crystal & space group & case & functional & result & measured \\
\hline
tetragonal TiPtAuCu (100) & No. 119 & 5.8 Å slab & r2SCAN meta-GGA & mean nearest-neighbour distance 2.647 Å; vertical distance between the film's topmost and bottommost nuclei 4.145 Å; minimum interatomic distance 2.555 Å & - \\
tetragonal Ba3Er2O5Cl2 & No. 139 & - & HSE06 hybrid DFT & calculated widest band gap in the vicinity of the Fermi level 4.813 eV; calculated energy gap between occupied and unoccupied states 4.813 eV; max. atomic spin moment ms 2.955 μB & - \\
hexagonal magnesium boronitride & - & germanium substituting for boron (GeB), 16.7% Ge-doped & r2SCAN meta-GGA & cell spin magnetic moment 1 μB; max. atomic spin moment ms 0.197 μB & - \\
orthorhombic Ag2Al & No. 69 & - & DFT (PBEsol) & lattice parameter a 4.597 Å; lattice parameter b 4.603 Å; density 8.411 g/cm³; mean nearest-neighbour distance 2.711 Å; average bond length from Ag to its 14 closest atoms 2.940 Å & Ag2Al (Mg type (hP2), P63/mmc): density 8.12 g/cm³ \\